Calculated properties

With AM05, we obtain for intermetallic Nb6SnPb (Pm-3, cubic) a density of states within about 0.4 eV of the Fermi level of 1.197 states/eV per atom.